DFT results

compound; symmetry; theory; remark; surface energy [J/m²]
Cu2 In2 Mg1 S5 (100); Cm; r²SCAN; may be polar; 0.67